Computed values

- amorphous HfO2 surface with an OH density of 6.7 nm⁻², reaction O-H* + Hf(NMe2)4 → O-Hf(NMe2)3* + HNMe2 (Hf(NMe2)4 = tetrakis(dimethylamido)hafnium) at a full inhibitor layer of butyl(dimethylamino)dimethylsilane (bound by SiMe2(nBu)(NMe2) + H* → SiC6H15* + C2H7N; 2.5 per nm²), surface cell area 1.19 nm², p = 10 Pa: transition-state theory on HSE06-D3(BJ)//r2SCAN+rVV10 (remark: not checked against measurements; a surface atom is drawn up, over an unknown barrier; an unconfirmed saddle; one patch of a glass that a learned potential made; the separated products may be too high; with estimated vibrations) log10 of the net rate per site in s⁻¹, ignoring competing reactions (150 °C) -31.6, log10 of the net rate per site in s⁻¹, ignoring competing reactions (250 °C) -26.6, log10 of the net rate per site in s⁻¹, ignoring competing reactions (350 °C) -23.2